CuSnO2 (copper tin oxide) (C2/m) / r²SCAN+D3(BJ)-ATM / computed energy gap: 0.6 eV
Lu2ScAlO6 (lutetium scandium aluminum oxide) (C2/m) / vdW-DF2 / computed energy gap: 3.7 eV
intermetallic RhNi7 (Fm-3m), -1.6% (001) biaxial strain / PBEsol+DMFT / computed energy gap: 0.0 eV
SrAuAs (strontium gold arsenide) (P-6m2), at 1 gigapascals / r2SCAN meta-GGA / D(E) averaged from about 0.2 eV below to about 0.2 eV above EF: 0.053 states/eV per atom
Al5N3PAs (R3m), at 15 gigapascals / DFT (PBEsol) / average volume per atom: 12 Å³ per atom
CrB-type ScSi, (100) biaxial strain, ε∥ = +3%, ε⊥ = 0 / HSE12s / computed energy gap: 0.0 eV; vs lab value: unstrained ScSi (Cmcm): band gap = 0 eV (metallic, no gap)
Sn2PtS6 (tin platinum sulfide) (C2/m), (001) biaxial strain, ε∥ = -1.5%, ε⊥ = 0 / rev-vdW-DF2 / strain energy Es: 4.023 meV per atom / mean in-plane stress σ∥ (positive = tensile): -1.830 GPa
NbWC2 (niobium tungsten carbide) (Pmm2), uniaxial strain ε = +2% along [100] / BEEF-vdW / D(E) averaged from about 0.4 eV below to about 0.4 eV above EF: 0.540 states/eV per atom